DFT results

crystal & space group & case & functional & surface energy [J/m2] \\
\hline
intermetallic Fe3Co2Al3 (11-20) & #160 & top layer Fe3Co2Al3, then Fe3Co2Al3 & r2SCAN & 2.15 \\
BaNi2(PO4)2 & R-3 & (0001) surface, ending in half a plane of Ba over O & r²SCAN+U & 0.74 \\
La6OsI10 (lanthanum osmium iodide) & #2 & (010) face, top layer I, then I and LaI & r²SCAN+rVV10 & 0.16 \\
CaHg2 & P6/mmm & (10-11) surface, ending in Hg over Ca & r2SCAN & 0.62 \\